{"formula": "a-InGaZnO4 model prepared by cooling at 270 K/ps", "case": "O atom (bonded to 2 In and 1 Zn; 2.88 Å from the defect) at interstitial H (charge -1; as H on metal; nearest metals In at 1.8 Å, Zn at 2.1 Å, In at 2.8 Å, Ga at 3.1 Å and Zn at 3.3 Å)", "xc": "r2SCAN meta-GGA", "remark": "not checked against measurements; a learned potential made the glass; usually not the lowest form at this charge; includes a lasting rearrangement of the glass; without the cell's charged background, about 0.2 eV higher per unit of positive charge; with the core hole its sign may differ", "initial-state contribution to the O 1s binding energy shift from the average over O atoms in the defect-free film [eV]": -0.91, "initial-state chemical shift of the O 1s XPS binding energy from the same atom's defect-free value [eV]": -0.11}